With HSE06 hybrid DFT, we obtain for a Ti_Sn center in cassiterite (SnO₂) (charge +1, spin 1/2, about C2v symmetry, nucleus: Sn with 6 O at 2.05 to 2.09 Å, 4.83 Å from the atom with the most spin, mean of 4 alike) (remark: the isotropic part lacks core polarization) an isotropic ¹¹⁹Sn hyperfine coupling a of 13.5 MHz and an axial ¹¹⁹Sn hyperfine coupling b (A∥ = a + 2b) of -0.68 MHz.